r2SCAN meta-GGA predicts that AuIrLa3 (space group Cmcm) has an enthalpy of formation of -0.77 eV per atom. r2SCAN meta-GGA gives Mo8W2Ta (space group C2/m) an enthalpy of formation of -0.05 eV per atom.